DFT results

rev-vdW-DF2 gives AlH2(dmap) adsorbed on Al/Cu-terminated θ-CuAl2(101) (dmap: 1-dimethylamino-2-propoxide) (remark: a bond is so stretched that an adsorbate may be little more than its pieces) a r(Al–O) within the adsorbate of 1.87 Å, a r(C–O) within the adsorbate of 1.45 Å, a r(Al–N) within the adsorbate of 2.08 Å, a longest C-N bond length in the adsorbate of 1.49 Å and a r(Al–H) within the adsorbate of 1.60 Å.